1. rhombohedral CdB2HfO6 [R-3, #148]: optB88-vdW directional harmonic mean hole mass ⟨1/m_h*⟩⁻¹ 1.186 m0
2. monoclinic Zn4S3Se [Pm, #6]: DFT (PBEsol) mean atomic volume 20 Å³/atom